{"formula": "CsCl-type ruthenium aluminide", "case": "Cu(Al) center", "xc": "PBEsol", "remark": "not checked against measurements", "trace of the relaxation volume tensor [Å3]": -1.5, "strain derivative of the formation energy under tensile biaxial strain in the (001) plane [meV/%]": 22, "strain derivative of the defect formation energy under uniaxial tension along [100] [meV/%]": 7}
{"formula": "bixbyite In2O3", "sg": "Ia-3", "case": "Mg on In's site, charge 0, spin 1/2, on the In site with 6 O at a mean 2.19 Å, about C2 symmetry, nucleus: In with 6 O at 2.12 to 2.24 Å, 4.99 Å from the atom with the most spin, mean of 2 alike", "xc": "r2SCAN on HSE06 geometries", "remark": "a lower, rearranged state exists", "NQCC of ¹¹⁵In [MHz]": -119, "site spin magnetisation (Voronoi-cell integration) [electrons]": 0.000}
{"formula": "P2* → 2 P* on Si-terminated PtSi(011) (b < a < c setting)", "xc": "rev-vdW-DF2", "remark": "this method missed its lab check", "activation barrier relative to the adsorbed reactant [eV]": 0.75}
{"formula": "bare NiSi(010) surface, indexed in Pnma with b as the shortest axis", "case": "etch step CHF3(g) → CHF2 (on 1 Si) + F (on 1 Si) (CHF3 breaking its C-F bond), 1.13 nm² cell", "xc": "rev-vdW-DF2//r2SCAN+rVV10", "remark": "not checked against measurements; the surface is metastable, as it has a lower form", "adsorption energy before reaction (negative if bound) [eV]": -0.17, "E(product) − E(separated reactants) [eV]": -2.17}
{"formula": "(101) face of alpha-cristobalite SiO2 carrying 4.9 hydroxyls per square nanometre as single silanols", "case": "Ge atom (in GeH2; bonded to 2 H, and to O and Si of the surface) of reacted GeH2 (turned into GeH3O (with OH from the slab, on Si)), coverage 0.61 per nm²", "xc": "HSE06 ΔSCF on r2SCAN+rVV10 geometries", "remark": "not checked against measurements; a 3p hole stands in for the 3d one; other products may be lower", "XPS chemical shift of Ge 3d5/2 vs. Ge bonded to 2 H in GeH2(g) [eV]": -1.08}
{"formula": "Cu2Al3", "sg": "P-3m1", "case": "V(Al) center", "xc": "r²SCAN", "remark": "not checked against measurements; its lowest form is Cu vacancy plus Cu on Al's site", "activation volume of migration along the c axis [Å3]": 7.5, "effective attempt frequency from the Vineyard formula, c direction [THz]": 1.6, "unstable-mode frequency (magnitude) at the saddle point for diffusion along [001] [THz]": 3.2}
{"formula": "hydroxylated (-111) face of monoclinic-phase ZrO2 bearing 4.5 bridging OH groups per square nanometer", "case": "O atom (bonded to C, and to Zr of the surface; accepting an H bond from O) of intact adsorbed acetylacetone (enol), coverage 0.75 per nm²", "xc": "r2SCAN ΔSCF on r2SCAN+rVV10 geometries", "remark": "its lab check passed, but had no case like this; at best metastable, as a reacted form is lower; a bond of the surface opens", "binding energy Eb of the oxygen 1s level with respect to the vacuum level of the surface without adsorbates (calibrated to one measured line) [eV]": 535.94, "O 1s core-level shift with respect to the substrate line [eV]": 1.28, "initial-state component of the O 1s binding energy shift with respect to the substrate line [eV]": 0.40, "final-state contribution to the O 1s core-level shift relative to the substrate peak [eV]": 0.88}
{"formula": "amorphous InZnO_x (In/Zn = 1/2)", "case": "O atom (bonded to 2 In and 2 Zn; 3.37 Å from the defect) at interstitial H (charge -1; as a hydroxyl; nearest metals Zn at 2.3 Å, Zn at 2.6 Å, Zn at 2.6 Å, Zn at 2.6 Å and Zn at 2.7 Å)", "xc": "r²SCAN", "remark": "not checked against measurements; a learned potential made the glass; it may ionize in a larger cell; metals trap two of the electrons, and in HSE06 such forms are almost never as stable as charge +1; without the cell's charged background, about 0.2 eV higher per unit of positive charge; with the core hole its sign may differ", "O 1s binding energy shift in the initial-state approximation, relative to the O mean in the pristine film [eV]": -0.03, "change in the atom's initial-state O 1s binding energy on introducing the defect [eV]": -0.01}